DFT results

crystal & space group & case & theory & calculated energy gap [eV] & experiment \\
\hline
IrHf$_2$Si$_2$ & P4/mbm, No. 127 & - & r²SCAN+SOC & 0.00 & - \\
Rh$_4$Ir$_5$ & Immm, No. 71 & (001) slab, 11.4 Å thick film & r²SCAN+D3(BJ)-ATM+SOC & 0.00 & - \\
GaNbTa & Fmm2, No. 42 & - & r2SCAN & 0.00 & - \\
PdSc & - & thin (110)-oriented layer, t ≈ 9 Å, outermost Sc atoms replaced with Hf & HSE06 & 0.00 & - \\
SrAgTaS4 & P21/m & (100) surface, 11.8 Å film & HSE06 & 2.76 & - \\
Pt$_2$RuSc$_3$ & - & thin (10$\bar{1}$0)-oriented layer, film thickness ~12 Å, {211}-oriented with respect to the parent cubic axes, Cu in place of the outermost Pt & HSE06 & 0.00 & - \\
K2CdGeSe3S & Cm & - & SCAN & 2.33 & - \\
La2AgIn3 & P3m1 & (11-20) surface, 7.3 Å film & HSE06 & 0.00 & - \\
Nb$_2$FeO$_6$ & C2/m, No. 12 & (010) slab, 3.7 Å thick film & PBEsol+DMFT & 1.41 & bulk Nb2FeO6 (columbite, Pbcn): band gap 2.08 eV (Fe2+ to Nb5+ charge transfer) \\
Y$_2$S$_3$ & Pnma, No. 62 & - & r2SCAN & 0.99 & Y2S3 (monoclinic, P21/m): band gap 2.58 eV \\
MgAsP & Pna2$_1$, No. 33 & - & RS-DDH & 1.97 & - \\
CuZrHfSi$_4$ & - & thin (001)-oriented layer, roughly 7 angstroms thick, using the ordered phase's crystallographic axes, outermost copper atoms replaced by gold & HSE06 & 0.00 & - \\
AuCs$_2$Br$_7$ & I4/mmm, No. 139 & (100) slab, 4.0 Å thick film & HSE06 & 1.71 & - \\
Au8Ge & I4/mmm & (110) surface, 12.3 Å film & HSE03 & 0.00 & - \\
W$_3$Ti & Fm$\bar{3}$m, No. 225 & (110) slab, 11.1 Å thick film & LDA & 0.00 & - \\
Bi$_2$ZnO$_6$ & P$\bar{3}$1m, No. 162 & (11$\bar{2}$0) slab, 10.9 Å thick film & HSE06 & 1.99 & bulk Bi2ZnO6 (P42/mnm): optical gap 1.53 eV (diffuse reflectance) \\
Cs$_2$H$_4$AsPO$_8$ & C2, No. 5 & - & HSE06 & 6.28 & - \\
NiTa2O6 & P42/mnm & (100) surface, 7.1 Å film & HSE12s & 4.43 & - \\
RuCo4Ni3 & Pmm2 & - & HSE06 & 0.00 & - \\
MoSi2-type AlAu$_2$ & I4/mmm, No. 139 & (100) slab, 6.7 Å thick film & HISS & 0.00 & bulk AlAu2 (phase not stated): band gap 0 eV (metallic, no gap) \\
AlBP$_2$ & Pmn2$_1$, No. 31 & (100) slab, 12.1 Å thick film & r2SCAN & 1.57 & - \\
ordered Ge$_{0.75}$Si$_{0.25}$O$_2$ & P2/m, No. 10 & - & QSGW & 6.19 & - \\
TaHfB$_4$ & P6/mmm, No. 191 & (11$\bar{2}$0) slab, 6.2 Å thick film & HSE12s+SOC & 0.00 & - \\
AlCs$_2$H$_5$ & P4/mmm, No. 123 & - & LDA & 1.86 & - \\